Simulation summary

Crystal & Space group & Functional & Formation energy per atom [eV per atom] & experiment \\
\hline
ScRu₂Si & Fm3̄m & r2SCAN & -0.70 & - \\
CaBiO₂Cl & P4mm & r2SCAN+rVV10 & -2.20 & - \\
V₂MoO₈ & P1 & r2SCAN+rVV10 & -2.26 & - \\
NaLuO₂ & I4₁/amd & r2SCAN & -3.05 & - \\
Pd₃Se₅Cl & P1̄ & r2SCAN+rVV10 & -0.37 & - \\
YAgGa & C2/m & r2SCAN & -0.54 & - \\
Mn₄CoNiPt₂ & P4/mmm & r2SCAN & -0.47 & - \\
K₃Zn₈Sb₆As₂ & I4/mmm & r2SCAN+rVV10 & -0.26 & - \\
magnesium nitride (Mg₃N₂) & P4̄m2 & r2SCAN & -0.60 & Mg3N2 (cubic, Ia-3): formation enthalpy -461 kJ/mol \\
FeGeP & Pmn21 & r2SCAN & -0.04 & - \\
LiSrSF & P4/nmm & HSEsol & -2.69 & - \\
ScCo2Sn & Fm-3m & r2SCAN & -0.36 & - \\